r2SCAN-L predicts that InB3N4 (Cm) has a calculated smallest direct gap of 0.290 eV.